Compound & Symmetry & Method & Result \\
\hline
AlZnON & P3m1, No. 156 & r²SCAN & density ρ 4.63 g cm⁻³; E_hull (compound itself excluded from the hull) 6 meV per atom; cohesive energy per atom 4.86 eV atom⁻¹ \\
Y6SbO12 & R-3, No. 148 & r²SCAN & density ρ 5.46 g cm⁻³; E_hull (compound itself excluded from the hull) 27 meV per atom; cohesive energy per atom 6.61 eV atom⁻¹; DOS(E_F) 0.43 per eV per atom \\